Simulation summary

| Crystal | Space group | Theory | Incompressibility [GPa] |
|---|---|---|---|
| orthorhombic dihafnium silicide (Hf2Si) | Pnma, no. 62 | r²SCAN | 139 |